Computed values

Task: estimate the r²SCAN+U result for O11V2W2 (space group No. 166).
Answer: E_f -2.19 eV/atom

Task: estimate the r²SCAN result for InAl11O17 (space group P63/mmc).
Answer: E_f -3.17 eV/atom

Task: estimate the r²SCAN+U+rVV10 result for iron oxyfluoride (space group No. 11).
Answer: E_f -2.04 eV/atom

Task: estimate the r²SCAN result for Ir3MgSb3V2 (space group No. 44).
Answer: E_f -0.54 eV/atom

Task: estimate the HSE06+D3 result for trifluorophosphine (space group No. 62).
Answer: E_f -2.43 eV/atom

Q: What does r²SCAN give for A-type gadolinium(III) oxide?
A: The E_f is -3.69 eV/atom.
Measurements on Gd2O3 (Ia-3) find a formation enthalpy of -1819.6 kJ/mol (298.15 K).

Q: What does r²SCAN give for CaCs2O2 (space group No. 33)?
A: The E_f is -1.84 eV/atom.

Task: estimate the r²SCAN result for ordered Sn0.5Ge0.25Si0.25 (space group No. 122).
Answer: E_f 0.09 eV/atom

Task: estimate the HSE result for As4CuGaSi2 (space group No. 82).
Answer: E_f -0.21 eV/atom

Q: What does r²SCAN+rVV10 give for CF7NO (space group No. 1)?
A: The E_f is -1.32 eV/atom.

Q: What does r²SCAN+rVV10 give for SnTaS2 (space group P63/mmc)?
A: The E_f is -0.97 eV/atom.

Task: estimate the GGA-PBEsol result for HfN4Sc3 (space group No. 65).
Answer: E_f -2.10 eV/atom

Q: What does r²SCAN+rVV10 give for As2Bi4Se3 (space group No. 164)?
A: The E_f is -0.23 eV/atom.

Task: estimate the r²SCAN result for Mg2N9Zr7 (space group No. 164).
Answer: E_f -1.79 eV/atom

Task: estimate the r²SCAN result for Ca2InLaTe4 (space group No. 139).
Answer: E_f -1.55 eV/atom

Q: What does r²SCAN give for LiAg3 (space group I4/mmm)?
A: The E_f is -0.12 eV/atom.

Task: estimate the r²SCAN result for Cd2SSe7Si3 (space group No. 1).
Answer: E_f -0.59 eV/atom

Task: estimate the r²SCAN+rVV10 result for AsHgLiS4 (space group No. 82).
Answer: E_f -0.42 eV/atom

Task: estimate the r²SCAN result for InLiPdZr (space group No. 216).
Answer: E_f -0.64 eV/atom

Q: What does r²SCAN give for Lu2Sc2SiBiTe2 (space group R-3m)?
A: The E_f is -1.09 eV/atom.

Task: estimate the r²SCAN result for platinum digermanide (space group No. 58).
Answer: E_f -0.32 eV/atom

Task: estimate the r²SCAN+rVV10 result for lead hafnate (space group No. 161).
Answer: E_f -2.82 eV/atom

Task: estimate the r²SCANh result for O6Sc2W (space group No. 13).
Answer: E_f -3.19 eV/atom

Q: What does HSE give for N2ThZn (space group No. 62)?
A: The E_f is -1.03 eV/atom.